## InAl2As3 [Pmn21]
rev-vdW-DF2 results
calculated minimum direct energy gap: 0.812 eV

## GaIr2Ti (100) surface [I4/mmm, #139], film thickness 4.1 Å
r2SCAN meta-GGA results
work function Φ: 4.21 eV

## SnIrZr [P-62c, #190], manganese-for-iridium substitution (10-fold site), 1/12 substitution
HSE03 results
D(E) averaged from about 0.4 eV below to about 0.4 eV above E_F: 0.320 states/eV per atom

## Al2AgCuS3Te [P1, #1]
HSE06 hybrid DFT results
calculated band gap: 2.50 eV

## Zr5S8 [R-3m, #166], chlorine-for-sulfur substitution (4-fold site), 1/32 substitution
DFT-LDA results
remark: doubtful: it includes the strain energy of another functional's geometry
substitutional energy: 0.42 eV

## TiHf3Sc6N8 [Cm, #8]
DFT (PBEsol) results
D(E) averaged from about 0.4 eV below to about 0.4 eV above E_F: 0.347 states/eV per atom
mixing energy relative to Sc3Hf2N4 and Sc3Ti2N4 in the R-3m structure: 5.277 meV per atom

## wurtzite InP, niobium-for-indium substitution, 1/18 substitution
PBEsol+SOC results
remark: doubtful: the moment doesn't fit the electron count, so bands are partly filled on this k-mesh
total spin moment per cell: 1.793 Bohr magnetons
largest atomic spin magnetic moment: 1.035 Bohr magnetons
magnitude of the largest atomic orbital magnetic moment: 0.046 Bohr magnetons

## Ge3Si7C2 [Cm, #8], neutral silicon vacancy (site 4 of 7), 36-site supercell, all Δμ = 0 relative to the elemental phases
r2SCAN meta-GGA results
formation energy: 2.98 eV